{"formula": "Zr4Mg3Si2", "sg": "Amm2", "xc": "r2SCAN meta-GGA", "net magnetic moment [μB per atom]": 0.00}